Calculated properties

Within PBE, CuAlCr4S8 (F-43m) (+1% biaxial strain in the (111) plane) is found to have a V/N of 17.9 A^3/atom.